Simulation summary

crystal & space group & theory & ρ_calc [g/cm3] & mean nearest-neighbour distance [Å] & lattice parameter a [Å] & length of lattice vector c [Å] & average Re-site bond length (8 nearest neighbors) [Å] \\
\hline
ReFe4 & I4/mmm & r²SCAN & 11.18 & 2.491 & 2.885 & 14.62 & 2.556 \\